Calculated properties

formula	space group	system	theory	remark	surface energy [J m-2]	expt.
ordered Ge₀.₅Si₀.₅O₂(100) surface	Cmmm	12.3 Å slab	SevenNet-0 (machine-learned potential)	-	1.0	-
In₂CuPS₂(100) surface	I4̄m2	4.0 Å slab	DFT (PBE)	doubtful: it includes the strain energy of another functional's geometry	0.4	-
ordered Bi₂S₁.₅Te₁.₅(010) surface	Cm	6.3 Å slab	DFT (PBEsol)	doubtful: the cell's symmetry or starting geometry may have kept it from a lower structure	0.5	-
ordered Cd₀.₅Zn₀.₅Se(112̄0) surface	P3m1	6.3 Å slab	DFT (PBEsol)	doubtful: it includes the strain energy of another functional's geometry	0.3	-
MoZr₃N₄(112̄0) surface	P6̄m2	4.7 Å slab	DFT (r2SCAN)	doubtful: it includes the strain energy of another functional's geometry	2.0	-
Cd3SeTe2	I-4m2	(100) surface, 6.8 Å film	AM05	doubtful: it includes the strain energy of another functional's geometry	0.3	-
NiZnAl2	P21/m	(100) surface, 18.6 Å film	BLYP	doubtful: it includes the strain energy of another functional's geometry	0.8	-
MoWTa(010) surface	Fmm2	6.8 Å slab	DFT (PBE)	doubtful: it includes the strain energy of another functional's geometry	2.9	-
Ag₂Sc(100) surface	I4/mmm	5.4 Å slab	PET-OMAD-S (machine-learned potential)	-	1.6	-
2H-AlP(101̄0) surface	-	16.7 Å slab	AM05	doubtful: it includes the strain energy of another functional's geometry	0.9	-
V₃S₄(0001) surface	P6₃/m	4.8 Å slab	DFT (r2SCAN)	-	0.9	-
CuAuSn	I4/mmm	(001) surface, 19.4 Å film	DFT (LDA)	doubtful: it includes the strain energy of another functional's geometry	1.0	-
Cd₂BaCTe(112̄0) surface	P3m1	8.8 Å slab	DFT (PBEsol)	doubtful: it includes the strain energy of another functional's geometry	0.4	-
TiSc₂SiO₇(010) surface	Cm	4.3 Å slab	DFT (PBE)	doubtful: it includes the strain energy of another functional's geometry	1.3	-
MoSi2-type Al₂Fe(110) surface	I4/mmm	6.3 Å slab	PET-OMat-S (machine-learned potential)	-	1.7	-
ordered FeTe₀.₅Se₀.₅(112̄0) surface	R3̄m	3.6 Å slab	PET-OMat-S (machine-learned potential)	-	0.1	-
Ag₃Ni(110) surface	P4/mmm	4.0 Å slab	DFT (PBE)	doubtful: it includes the strain energy of another functional's geometry	1.0	-
Sn₂HfCdAu₂(112̄0) surface	R3m	6.9 Å slab	revPBE	doubtful: it includes the strain energy of another functional's geometry	0.9	-
MgSiO₃(100) surface	C2/m	10.4 Å slab	MACE-MPA-0 (machine-learned potential)	-	0.9	-
Cu	Fm-3m	(001) surface, 10.9 Å film	SevenNet-0 (machine-learned potential)	-	1.5	Cu (Fm-3m): mean surface energy = 1.7 J/m² (approximate, solid-vapour)
NiTiGe₂(010) surface	Pmn2₁	11.8 Å slab	DFT (LDA)	doubtful: it includes the strain energy of another functional's geometry	1.4	-
L12 Co₃Ti(111) surface	-	6.1 Å slab	PET-OMat-S (machine-learned potential)	-	2.3	-
Ga₃PAs₂(010) surface	Imm2	12.0 Å slab	PET-OMat-S+D3(BJ) (machine-learned potential)	-	0.8	-
Ti₂FeS₂Se₂(001) surface	C2/m	15.7 Å slab	DFT (PBE)	doubtful: it includes the strain energy of another functional's geometry	1.2	-
Ta₂O₅(010) surface	Cmmm	13.0 Å slab	DFT (PBEsol)	-	0.7	-
Bi₂Pt(100) surface	I4/mmm	6.8 Å slab	DFT (PBE)	-	0.5	-
HfGeO₄(001) surface	I4₁/a	10.5 Å slab	DFT (PBEsol)	-	1.2	-
ordered InP₀.₂As₀.₆Sb₀.₂(112̄0) surface	R3m	4.3 Å slab	PET-MAD-S 1.6 (machine-learned potential)	-	0.5	-
Cu₉Au₂Pt(0001) surface	P3̄m1	12.8 Å slab	DFT (PBEsol)	-	1.5	-
Ta3WMo2	Amm2	(010) surface, 8.0 Å film	PET-OMAD-S (machine-learned potential)	-	3.4	-
orthorhombic MgGeN₂(100) surface	Pna2₁	13.7 Å slab	MACE-MPA-0 (machine-learned potential)	-	1.7	-
ordered AlP₀.₅As₀.₂₅Sb₀.₂₅(112̄0) surface	R3m	10.1 Å slab	DFT (PBE)	-	0.6	-